Within BEEF-vdW, Mg_Bi in LuBi₂O₄At in P4/mmm (1 of 8 replaced) (remark: doubtful) is found to have a net μ_spin per cell of 0.003 Bohr magnetons and a maximum atom-resolved spin moment of 0.000 Bohr magnetons.